Simulation summary

Task: estimate the HSE06 result for interstitial Pt in alpha-Al2O3 in R-3c (charge -1, spin 1/2, about C1 symmetry, nucleus: Al with 4 O at 1.77 to 2.00 Å, 2.29 Å from the atom with the most spin) (remark: this charge is never the stable one; the isotropic part lacks core polarization).
Answer: isotropic ²⁷Al HFCC 125 MHz and ²⁷Al dipolar hyperfine coupling b (A$_∥$ = a$_{iso}$ + 2b) 5.90 MHz

Task: estimate the rev-vdW-DF2 result for the reaction CHC(O)CHC(CH)O* → CHC(O)CC(CH)O* + H* on Ir(100) (remark: this method missed its lab check; the barrier may be far too high, as the top wasn't joined to the reactant; no saddle, as the path falls straight to the products).
Answer: energy barrier of the proposed pathway from the adsorbed reactant 0.57 eV

Task: estimate the r2SCAN with HSE06 band edges result for Pd on Al's site in MgAl2O4 spinel in Fd-3m.
Answer: zero-phonon line (ZPL) for hole capture at q = -1 3.97 eV, Franck-Condon shift d$_{FC}$ for capture of a hole by a center of charge -1 1.25 eV, mean phonon energy of the q → q + 1 hole-capture transition with q = -1 63 meV, lower bound on the HR factor for hole capture at charge -1 19.9, classical barrier ΔE$_b$ for non-radiative hole capture in the -1 charge state 1.47 eV and spectral width of the emission at T = 300 K (h⁺ capture, initial q = -1) 0.72 eV

Task: estimate the PBEsol on HSE06 geometries result for N on O's site with added H (charge +3; spin moment 1 μB; 5.8 Å into the amorphous InGaZn4O7 from the interface; nearest its centre are H at 1.7 Å, N at 1.7 Å and In at 1.7 Å) in a stack of amorphous Al$_2$O$_3$ on an amorphous InGaZn$_4$O$_7$ substrate (remark: atoms' shifts narrowly missed their lab check; one small model of the interface; includes a wider rearrangement of the stack; atoms move off their sites).
Answer: defect-induced initial-state O 1s core-level shift for one atom 3.8 Å from the defect center 0.49 eV, defect-induced initial-state Zn 2p core-level shift for one atom 4.0 Å from the defect center 0.24 eV, defect-induced initial-state O 1s core-level shift for one atom 4.0 Å from the defect center 0.67 eV, defect-induced initial-state In 3d core-level shift for one atom 4.2 Å from the defect center 0.46 eV and defect-induced initial-state Zn 2p core-level shift for one atom 4.3 Å from the defect center 0.94 eV

Task: estimate the r²SCAN result for interstitial H near the interface of ZrO2/SiO2 on Si(001) (1.0 Å into the amorphous ZrO2 from interface 3, the second interface of SiO2 with ZrO2, bonded to 1 O at charge +1, bonded to 2 Zr at charge -1, Fermi level at the VBM of Si, against H2 molecules) (remark: one site in one model; not checked against measurements).
Answer: formation energy of the +1 charge state 0.19 eV

Q: What does HISS give for an O vacancy with added 2 F near the interface of SiO2 on the polar faces of 4H-SiC (0.7 Å into a-SiO$_2$ from interface 2, SiO$_2$/4H-SiC(000$\bar{1}$) (C face)) (remark: one site in one model; shallow levels aren't counted; its depth differs with its charge)?
A: The stable charge state q at E$_F$ = E$_V$ (4H-SiC) is 0.00 e and the stable charge q for a Fermi energy at the 4H-SiC conduction-band edge is -2 e.

Task: estimate the r2SCAN+rVV10 result for yttrium-doped Hf$_{0.5}$Zr$_{0.5}$O$_2$ in the polar Pca2_1 phase, Y on 12.5% of cation sites with compensating V_O on 3.12% of O sites (epitaxial constraint: polar phase (111), biaxial strain 0%, orientation of lowest energy for this phase, 1 SQS, Hf$_{14}$Zr$_{14}$Y$_4$O$_{62}$) (remark: not checked against measurements).
Answer: shortest lattice parameter of the pseudocubic cell 5.086 Å, intermediate pseudo-cubic cell parameter 5.134 Å and longest pseudocubic lattice parameter 5.248 Å

Task: estimate the optB86b-vdW on r2SCAN geometries result for an Ir interstitial ($\mathrm{Ir_{i}}$) in nickel disilicide in Fm$\bar{3}$m, cubic (remark: not checked against measurements; it pushes an atom of Ni off its site).
Answer: Ir defect formation energy (reference: elemental bulk Ir) 0.23 eV

Q: What does r2SCAN+rVV10 give for polar orthorhombic (Pca21) Hf0.5Zr0.5O2 with Sr on 6.25% of the cation sites and Ta on 12.5% of the cation sites (stress-free, one quasi-random Hf13Zr13Ta4Sr2O64 cell)?
A: The density (ρ) is 8.304 g cm⁻³ and the effective polar phonon frequency is 284 cm-1.

Task: estimate the r2SCAN ΔSCF on HSE06 geometries result for a Ga atom (bonded to 4 O at 1.79 to 1.92 Å; 2.7 Å from the defect's centre; 6.8 Å into the amorphous InGaZnO4 from the interface) at an O vacancy (charge +2; 6.3 Å into the amorphous InGaZnO4 from the interface) in a stack of amorphous HfO2 on amorphous InGaZnO4 (remark: atoms' shifts narrowly missed their lab check; one small model of the interface; includes a wider rearrangement of the stack; atoms move off their sites).
Answer: Ga 2p chemical shift relative to the same atom in the absence of the defect 0.32 eV

Task: estimate the r2SCAN ΔSCF on r2SCAN+rVV10 geometries result for an N atom (in C2H6N; bonded to 2 C, and to Si of the surface) of reacted Ti(NMe2)4 (split into C6H18N3Ti (on N and Si) and C2H6N (on Si)) on clean (0001) surface of β-Si$_3$N$_4$ (at a coverage of 0.67/nm²) (remark: its lab check passed, but had no case like this; the surface is metastable, as it has a lower form; other products may be lower).
Answer: N 1s core-level binding energy (CLBE, from the surface's pre-adsorption vacuum level, aligned to one measured peak) 403.82 eV, N 1s BE shift from the substrate signal 1.18 eV, initial-state term of ΔE$_B$(N 1s) relative to the substrate line 0.97 eV and final-state contribution to the N 1s core-level shift relative to the substrate peak 0.21 eV

Task: estimate the GGA-PBEsol result for the band of the rock of CH3 bonded to Si (mixed with the antisymmetric Si-C stretch of CH3 bonded to Si; the 2nd highest in wavenumber of 3 such; 2 modes per cell) at the reacting site after the step Si-H* + SiMe3(NMe2) → Si-SiMe3* + HNMe2 on hydrogen-terminated Si-face 4H-SiC(0001) surface (one H on each surface Si) (computational cell 1.0 nm² in area) (remark: not checked against measurements; the product may have lower forms; rough, from few k-points).
Answer: IR band intensity per simulation cell (sum over both field directions parallel to the surface) 210 km/mol

Task: estimate the r2SCAN+rVV10 result for the band of the C-H stretch of CH bonded to two C and two W (mixed with the C-H stretch of CH bonded to two C and W; 2 modes per cell) at the reacting site after the step RuCp2 → Ru(C5H5)* + C5H5* on bare W(110) (1.1 nm² cell) (remark: such values missed their lab check in r2SCAN+rVV10; the product may have lower forms).
Answer: intensity-weighted band center in the harmonic approximation 3160 cm-1, Morse estimate of the anharmonic vibrational wave number 3029 cm-1 and ω$_{harm}$ (D in place of H) 2330 cm-1

Q: What does ωB97X-D3(BJ) give for the gas-phase protonolysis TS for Ta(OH)$_2$I$_3$ + H$_2$O → Ta(OH)$_3$I$_2$ + HI (step 1 of 2 on the singlet surface)?
A: The interatomic distance R(Ta-I) for the bond cleaved during the reaction is 3.76 Å, the tantalum-iodine bond order from Mayer analysis for the bond that the reaction breaks is 0.21, the interatomic distance R(H-O) for the bond cleaved during the reaction is 1.01 Å, the hydrogen-oxygen bond order from Mayer analysis for the bond that the reaction breaks is 0.82, the tantalum–oxygen distance for the bond that the reaction forms is 2.24 Å and the Mayer bond index of the Ta-O bond that the reaction creates is 0.44.

Task: estimate the r2SCAN with half a core hole result for an O atom (neighbours Ga at 1.82 Å (which has 4 O), In at 2.09 Å (6 O), In at 2.09 Å (5 O)) in amorphous In-Ga-Zn oxide (In:Ga:Zn = 3:1:1) (defect-free, quenched sample 7, 1 eV broadening, energy scale calibrated to ZnO's measured peak) (remark: such values missed their lab check; a learned potential made the glass).
Answer: rising-edge energy at 0.25 Mb in the O K-edge absorption spectrum 532.00 eV, O K-edge absorption centroid position in the 528–548 eV window 538.85 eV, location of the 1st of 2 maxima in the O K-edge absorption cross-section 534.0 eV and position of the 2nd of 2 oxygen K-edge absorption peaks 539.1 eV

Task: estimate the HSE06 result for a Ta interstitial ($\mathrm{Ta_{i}}$) in PZO in Pbam, orthorhombic (remark: this charge state isn't settled).
Answer: nearest-neighbour Ta–O distance, charge state +5 1.90 Å, nearest-neighbour Ta–O distance, charge state +3 1.90 Å, nearest-neighbour Ta–O distance, charge state -1 1.93 Å and nearest-neighbour Ta–O distance, charge state -2 2.01 Å